## Al2BGaN4 (#8)
DFT (PBEsol) results
formation energy: -1.02 eV per atom

## PtTe2, sheet
DFT (r2SCAN) results
ionization energy: 4.92 eV

## Hf2O8TaZr (#25), -1% (001) biaxial strain
DFT (PBEsol) results
remark: doubtful
density of states within about 0.4 eV of the Fermi level: 0.300 states/eV per atom

## cubic rubidium selenide, external pressure of 1 GPa
DFT (r2SCAN) results
lattice constant a: 7.900 Å
density: 3.367 g/cm³
mean distance to the nearest neighbour: 3.421 Å
shortest distance from Se to its first shell of neighbours: 3.421 Å
longest distance from Se to its first shell of neighbours: 3.421 Å
change in volume: -5.570 %
expt.: Rb2Se (cubic, Fm-3m) at ambient pressure: a = 8.01 Å, density = 3.22 g/cm³ (298 K)

## HfO6Pb2Ti (#123)
DFT (PBE) results
hole mass (harmonic mean over directions): 0.421 m_e

## LiAsSe2 (Cm)
MACE-MPA-0+D3(BJ) (machine-learned potential) results
remark: without LO-TO splitting
highest zone-center phonon: 269 cm⁻¹

## H2KO3PTe (#8)
GW (G0W0@PBE) results
calculated smallest direct gap: 5.390 eV

## Al2LiZn2 (#129)
PET-OMAD-S (machine-learned potential) results
formation energy: 0.00 eV per atom